{"compound": "Mn2SiGe", "space_group": "P21", "system": "(100) surface, 13.7 Å film", "method": "PBEsol", "work function Φ [eV]": 4.36}
{"compound": "tetragonal HfNi2Si2(100) slab", "space_group": "I4/mmm, #139", "system": "d_slab = 5.6 Å", "method": "PBEsol", "work function Φ [eV]": 4.50}
{"compound": "Mo3Se8Ta", "system": "substitutional vanadium on the Mo site (site 2 of 3) in a sheet, substitution level 1/9", "method": "r2SCAN", "work function Φ [eV]": 5.54}
{"compound": "monoclinic CoMo2S4(100) slab", "space_group": "C2/m, #12", "system": "d_slab = 11.3 Å", "method": "PBE", "work function Φ [eV]": 3.83}
{"compound": "Mg2Sn", "system": "(111) film, about 12 Å thick, with Hg for the outermost Mg", "method": "r2SCAN", "work function Φ [eV]": 4.14}
{"compound": "tetragonal AlLiSi(001) slab", "space_group": "P4/nmm, #129", "system": "d_slab = 6.6 Å", "method": "RPBE+D3", "work function Φ [eV]": 2.90}
{"compound": "η2-AlCu(100) slab", "space_group": "C2/m, #12", "system": "d_slab = 13.9 Å", "method": "PBE", "work function Φ [eV]": 3.99}
{"compound": "monoclinic Se4SnV", "space_group": "C2/m, #12", "system": "two-dimensional crystal, 1-layer", "method": "r2SCAN", "work function Φ [eV]": 5.74}